{"compound": "Ta2NiTe5", "space_group": "Cmcm", "method": "r²SCAN+rVV10", "states at the Fermi level per eV per atom of its element (Ni 3d)": 0.23, "states at the Fermi level per eV per atom of its element (Ta 5d)": 0.44, "states at the Fermi level per eV per atom of its element (Te 5s)": 0.005, "states at the Fermi level per eV per atom of its element (Te 5p)": 0.10}
{"compound": "LiYPb2", "space_group": "P4/mmm", "method": "r2SCAN", "states at the Fermi level per eV per atom of its element (Y 4d)": 0.62, "states at the Fermi level per eV per atom of its element (Pb 6s)": 0.046, "states at the Fermi level per eV per atom of its element (Pb 6p)": 0.35}
{"compound": "EuCuOSe", "space_group": "P4/nmm", "method": "r2SCAN", "states at the Fermi level per eV per atom of its element (Eu 5d)": 0.067, "states at the Fermi level per eV per atom of its element (Eu 4f)": 2.17, "states at the Fermi level per eV per atom of its element (Cu 3d)": 0.46, "states at the Fermi level per eV per atom of its element (O 2p)": 0.17, "states at the Fermi level per eV per atom of its element (Se 4p)": 0.63}
{"compound": "MgTi2MnIr2Al2", "space_group": "P-4m2", "method": "r2SCAN", "states at the Fermi level per eV per atom of its element (Ti 3d)": 0.41, "states at the Fermi level per eV per atom of its element (Mn 3d)": 0.60, "states at the Fermi level per eV per atom of its element (Ir 5d)": 0.10, "states at the Fermi level per eV per atom of its element (Al 3p)": 0.085}
{"compound": "SrCu4As3", "space_group": "P4/mmm", "method": "r2SCAN", "states at the Fermi level per eV per atom of its element (Sr 4d)": 0.12, "states at the Fermi level per eV per atom of its element (Cu 3d)": 0.17, "states at the Fermi level per eV per atom of its element (As 4s)": 0.024, "states at the Fermi level per eV per atom of its element (As 4p)": 0.47}
{"compound": "TlCoTc2O8", "space_group": "C2/m", "method": "r²SCAN+U", "states at the Fermi level per eV per atom of its element (Tl 6s)": 0.006, "states at the Fermi level per eV per atom of its element (Tl 6p)": 0.047, "states at the Fermi level per eV per atom of its element (Co 3d)": 0.39, "states at the Fermi level per eV per atom of its element (Tc 4d)": 0.66, "states at the Fermi level per eV per atom of its element (O 2p)": 0.13}
{"compound": "La2Ni4Ge3P", "space_group": "P-4m2", "method": "r2SCAN", "states at the Fermi level per eV per atom of its element (La 5d)": 0.67, "states at the Fermi level per eV per atom of its element (La 4f)": 0.090, "states at the Fermi level per eV per atom of its element (Ni 3d)": 0.62, "states at the Fermi level per eV per atom of its element (Ge 4s)": 0.045, "states at the Fermi level per eV per atom of its element (Ge 4p)": 0.40, "states at the Fermi level per eV per atom of its element (P 3p)": 0.23}
{"compound": "Y3Pd2Zn3", "space_group": "P-62m", "method": "r2SCAN", "states at the Fermi level per eV per atom of its element (Y 4d)": 0.90, "states at the Fermi level per eV per atom of its element (Pd 4d)": 0.093, "states at the Fermi level per eV per atom of its element (Zn 3d)": 0.006}
{"compound": "ordered Fe2CoGe0.5Si0.5", "space_group": "P-4m2", "method": "r2SCAN", "states at the Fermi level per eV per atom of its element (Fe 3d)": 0.64, "states at the Fermi level per eV per atom of its element (Co 3d)": 0.91, "states at the Fermi level per eV per atom of its element (Ge 4s)": 0.026, "states at the Fermi level per eV per atom of its element (Ge 4p)": 0.20, "states at the Fermi level per eV per atom of its element (Si 3p)": 0.20}
{"compound": "ordered YSb0.25As0.5P0.25", "space_group": "P2/m", "method": "r²SCAN+rVV10", "states at the Fermi level per eV per atom of its element (Y 4d)": 0.093, "states at the Fermi level per eV per atom of its element (Sb 5s)": 0.00, "states at the Fermi level per eV per atom of its element (Sb 5p)": 0.094, "states at the Fermi level per eV per atom of its element (As 4s)": 0.00, "states at the Fermi level per eV per atom of its element (As 4p)": 0.071, "states at the Fermi level per eV per atom of its element (P 3p)": 0.067}
{"compound": "ErNi4P2", "space_group": "P42/mnm", "method": "r2SCAN", "states at the Fermi level per eV per atom of its element (Er 5d)": 0.50, "states at the Fermi level per eV per atom of its element (Ni 3d)": 0.83, "states at the Fermi level per eV per atom of its element (P 3p)": 0.38}
{"compound": "Zr2W4Zn3C3", "space_group": "C2/c", "method": "r2SCAN", "states at the Fermi level per eV per atom of its element (Zr 4d)": 0.50, "states at the Fermi level per eV per atom of its element (W 5d)": 0.68, "states at the Fermi level per eV per atom of its element (Zn 3d)": 0.018, "states at the Fermi level per eV per atom of its element (C 2p)": 0.086}